Simulation summary

At the r2SCAN+rVV10 level, the band of the Si-O stretch of OH bonded to Si (mixed with the bend of OH bonded to Si; motion of the slab's own bonds; the higher in wavenumber of 2 such; one mode per cell) at the reacting site before the step O-H* + SiMe3(OEt) → O-SiMe2(OEt)* + CH4 on amorphous SiO2 surface carrying 4.1 × 10¹⁴ OH/cm² (1.5 nm² supercell) (remark: one small patch, and a learned potential made the glass) shows a mean length of the bonds involved in the stretch of 1.596 Å, a bond-projected interatomic force constant in Cartesian coordinates of 32.1 eV/Å² and a participation of the named motion in the band of 46 %.